| formula | symmetry | theory | remark | net spin moment [μ_B/atom] |
|---|---|---|---|---|
| Be4Te3Se | I-42m | r2SCAN+rVV10 | - | 0.00 |
| MnSb4O12 | P1, triclinic | r2SCAN+U | - | 0.00 |
| antiperovskite PbYb3O | - | r²SCAN | - | 0.00 |
| Dy2Hg3 | P21/m | r²SCAN | 4f moments left out | 0.00 |
| Bi2Au | Pa-3, cubic | r2SCAN+rVV10 | - | 0.00 |
| GaMoGe | P3_212, trigonal | r²SCAN | - | 0.00 |
| Si2Te | P2/c | HSE06+D3 | - | 0.00 |
| gamma-magnesium hydride | Pbcn, orthorhombic | r²SCAN | - | 0.00 |
| GaCdSbTe | Pca2_1, orthorhombic | r2SCAN+rVV10 | - | 0.00 |
| CaPd2Au4 | I4/mmm | PBEsol | - | 0.00 |
| Ta4FeS8 | P6_3/mmc, hexagonal | r2SCAN+rVV10 | - | 0.26 |
| Mg2Zn3TeS4 | I-4m2 | HSE06 | - | 0.00 |
| CdNdKTe3 | Cmcm, orthorhombic | r²SCAN | 4f moments left out | 0.00 |
| Th2AsI2 | R-3m, rhombohedral | rev-vdW-DF2 | - | 0.00 |
| MgCaSrAs2 | Cmc2_1, orthorhombic | r2SCAN+rVV10 | - | 0.00 |
| Cr6O11 | P-1, triclinic | HSE06 | - | 0.82 |
| Co2Fe13 | C2/m, monoclinic | r²SCAN | - | 2.53 |
| CdGa4Sb4Se | Imm2 | r2SCAN+rVV10 | - | 0.00 |
| Y4SiS3 | I4/mmm, tetragonal | r²SCAN | - | 0.00 |
| brookite TiO2 | Pbca | HSE06+D3 | - | 0.00 |
| orthorhombic perovskite calcium zirconium sulfide | - | r2SCAN+rVV10 | - | 0.00 |
| BaSr2P2O8 | R-3m, rhombohedral | HSE06 | - | 0.00 |
| antiperovskite AlTi3C | - | r²SCAN | - | 0.00 |
| InZnPt6 | P4/mmm, tetragonal | r²SCAN | - | 0.00 |